Computed values

SiH2I adsorbed on Si-terminated TaSi2(10-12) precovered with 9.2 Cl per nm², 1.53 nm² cell; optB88-vdW//rev-vdW-DF2 (remark: the same calculation in rev-vdW-DF2 missed its lab check on clean surfaces; the surface itself rearranges; the layer rearranges into a higher form than its reference, and a lower one may exist; the layer has a lower arrangement that the search missed; may include a further rebuilding of the surface; the layer is metastable); ΔE_form with SiH4, HI and H2 gases as the energy reference -0.54 eV; adsorption energy difference from the bare surface (positive if weaker) 1.20 eV
interstitial O near the interface of HfO2/SiO2 on Si(110), 4.0 Å into the amorphous HfO2 from interface 3, the second interface of SiO2 with HfO2, bonded to 2 Hf + 1 O at charge 0, bonded to 3 Hf at charge -2, Fermi level at the VBM of Si, against O2 molecules; HSE (remark: one site in one model; not checked against measurements); formation energy of the defect with charge q = 0 0.59 eV
CF2C(O)CHC(CF)O adsorbed on Al/Cu-terminated η2-CuAl(001) (axes b < c < a); r2SCAN+rVV10//rev-vdW-DF2 (remark: the same calculation in rev-vdW-DF2 missed its lab check); formation energy relative to H2O(g), CH4(g), HF(g) and H2(g) 8.15 eV
interstitial O near the interface of SiO2 on Si0.75Ge0.25(001) strained to Si, 2.4 Å into the amorphous SiO2 from interface 1, bonded to 2 Si at charge 0, bonded to 2 Si at charge -2, Fermi level at the VBM of Si0.75Ge0.25, against O2 molecules; r²SCAN (remark: one site in one model; the defect moves or rebonds away from this site; not checked against measurements); formation energy of the defect with charge q = 0 1.23 eV
interstitial O near SiO2 on the (0001)/(000-1) faces of 4H-SiC, model 3, 1.0 Å into the amorphous SiO2 from interface 1, the Si face, (0001), of 4H-SiC against SiO2, bonded to 2 Si at charge 0, bonded to 2 Si at charge -2, Fermi level at the VBM of 4H-SiC, against O2 molecules; r²SCAN (remark: one site in one model; the defect moves or rebonds away from this site; not checked against measurements); formation energy of the defect with charge q = 0 -3.64 eV; formation energy of the defect with charge q = -2 2.61 eV
atomic H adsorbed on Ru(10-15) precovered with 1.2 dmbd per nm², 1.69 nm² cell, dmbd: 2,3-dimethylbutadiene; optB88-vdW//rev-vdW-DF2 (remark: the same calculation in rev-vdW-DF2 missed its lab check on clean surfaces); formation energy w.r.t. H2 gas -0.65 eV
a Ga vacancy near the interface of HfO2 on GaAs(110), 1.1 Å into the GaAs from interface 2, the lower (110) face of GaAs against HfO2, at a site bonded to 3 As + 1 O, Fermi level at the VBM of GaAs, against α-Ga; HISS (remark: one site in one model; includes a wider rearrangement of the stack; not converged with the cell's size; a hybrid's energy for a metal is a doubtful reference; not checked against measurements); formation energy of the defect with charge q = -2 4.87 eV; formation energy of the defect with charge q = -3 5.36 eV
Ga vacancy near the interface of SiO2 on the polar faces of GaN, 5.9 Å from interface 1 on the GaN side, GaN (0001) (Ga face) meets SiO2, 4 N bonded site, E_F − E_VBM(GaN) = 0, elemental reference α-Ga; HSE (remark: one site in one model; not converged with the cell's size; an unsure charge correction; a hybrid's energy for a metal is a doubtful reference; not checked against measurements); formation energy of the defect with charge q = -2 10.81 eV; formation energy of the defect with charge q = -3 12.90 eV